Calculated properties

hydrogenation of hfac* by NH₃* to hfacH* and NH₂* on Ir(100), Hhfac: hexafluoroacetylacetone (enol), hfac: hexafluoroacetylacetonate by harmonic transition-state theory on rev-vdW-DF2 (remark: this method missed its lab check on barriers; a lower minimum lies just before the saddle) => log₁₀(k1/s⁻¹), forward step, per site with θ = 1 for each adsorbed reactant, T = 200 °C 2.7, log₁₀(k1/s⁻¹), forward step, per site with θ = 1 for each adsorbed reactant, T = 300 °C 4.3, log₁₀(k1/s⁻¹), forward step, per site with θ = 1 for each adsorbed reactant, T = 400 °C 5.5
P at the CSL interface of Rh(111) with two graphene layers, one solute atom in 0.81 nm², cells matched 13:16 at the surfaces, in-plane twist 13.9°, graphene strains -1.6% and -1.6% by rev-vdW-DF2 (remark: the same calculation in r2SCAN missed its lab check; an idealized interface, with no sites tried inside the graphene) => Rice-Wang strengthening energy per solute atom (negative if embrittling) with the solute on the graphene fracture surface 4.96 eV
quartz (O₂Si) (space group P3₂21), Mg_Si-P_Si complex, N↑ − N↓ equivalent to 0 μB at q = +1 and 1 μB at q = 0, higher-lying local minimum at q = 0 by DFT-r2SCAN (remark: it has rearranged away from the named sites; the spin is unsure; one vibration describes it poorly; one charge would lose its carrier to a band; from an extrapolated curve; such values missed their lab check) => HR factor, q = +1, starting at the q = 0 geometry 7.2
β-ZrF4(100) with one added ZrF4 unit, ligand transfer F* + Zn(C2H5)2 → C2H5* + ZnF(C2H5), which hands C2H5 to the added Zr atom (originally bonded to 6 F), 1.54 nm² cell by HSE06-D3(BJ)//r²SCAN+rVV10 (remark: r2SCAN+rVV10 missed its lab check on barriers; a lower path may exist; the product has a lower form) => maximum energy climb along the path through desorption, from any state to a later one 2.33 eV
SiCl₂CH₃ adsorbed on the (131) surface of C54-phase TiSi₂ with mixed Si/Ti termination (lattice parameters a < b < c) by rev-vdW-DF2 (remark: this method missed its lab check; some starts fell apart, so it may be short-lived) => formation energy relative to CH₄(g), SiH₄(g), HCl(g) and H₂(g) -3.47 eV
Mo(C₆H₆)₂* → Mo(C₆H₆)* + C₆H₆* on Mo(110) precovered with 4.6 O atoms/nm², cell cross-section 1.75 nm^2 by harmonic transition-state theory on RPBE//rev-vdW-DF2 (remark: the path may rise further; only an estimate, as no saddle converged; may be too fast, as any rise to the separated fragments isn't counted) => log10 of the rate constant of the forward reaction in s⁻¹ at 200 °C 4.3, log10 of the rate constant of the forward reaction in s⁻¹ at 300 °C 5.7, log10 of the rate constant of the forward reaction in s⁻¹ at 400 °C 6.7
zinc-blende SZn (space group F4̄3m), point defect Sc_Zn, spin magnetic moments of 0 and 1 μB in charge states +1 and 0, respectively by HISS + one-dimensional multiphonon theory with HSE06 coupling (remark: other routes probably dominate; such values missed their lab check badly, and real capture can be far faster) => direct NMP electron capture cross section, 300 K, charge state +1 2.2e-20 cm²
gaseous RuH2(CO)2, name: dicarbonyldihydridoruthenium by binary-encounter-Bethe (BEB) theory on G0W0 levels//ωB97X-D3(BJ) (remark: not checked against measurements) => maximum total electron-impact ionization cross section 13.5 Å², energy of the electron-impact ionisation cross-section maximum 81 eV
monolayer of MoS2, then modified (S replaced by 2 O: 2.9 per nm²), recoil ejection of SO2 from the surface, kick along the outward normal to the group SO2 as a whole with ligands that it shared with its neighbours, which has 1 S-O and 1 O-Mo bonds to the surface and whose S lies 0.87 Å below the highest atom, 1.40 nm² cell at 0 K by PBEsol on r²SCAN geometries (remark: not checked against measurements) => E_removal (neutral SO₂ to infinite separation, unrelaxed) 3.06 eV
bare wurtzite ZnO(10-10), C atom (in C2H6Al; bonded to 3 H and Al, and to Zn of the surface) of the adsorbed product of the step AlMe3 → AlMe2* + Me*, coverage 0.75 per nm² by r²SCAN ΔSCF on r²SCAN+rVV10 geometries (remark: its lab check passed, but had no case like this; the product may have lower forms) => BE(C 1s) relative to E_vac of the surface prior to adsorption (single-line experimental calibration) 289.07 eV
isolated slab with 8 metal-atom layers built from bulk ferroelectric Pca21 Hf₀.₅Zr₀.₅O₂ in the (011) orientation, P ∥ c, Hf/Zr layer-ordered, ε = -3% biaxial, 1 OH⁻ on the +P face and 1 H⁺ on the −P face per 35 Å² by r²SCAN on r²SCAN+rVV10 geometries (remark: not checked against measurements; the bare film is only metastable; it may have no barrier to the lower form; only metastable) => E_ads per charge pair put on the faces of the bare film by taking up H₂O (negative if favourable) -4.287 eV
amorphous In-Ga-Zn oxide (In:Ga:Zn = 1:3:6), O atom (bonded to 1 In and 2 Ga; 2.80 Å from the defect) at interstitial H (charge -1; as a hydroxyl; nearest metals Zn at 2.4 Å, Zn at 2.4 Å, Ga at 2.6 Å, In at 2.7 Å and Ga at 3.0 Å) by HSE06 on r²SCAN geometries (remark: such values missed their lab check; a learned potential made the glass; metals trap two of the electrons, and in HSE06 such forms are almost never as stable as charge +1; includes a lasting rearrangement of the glass) => ¹⁷O quadrupolar coupling constant C_Q 5.38 MHz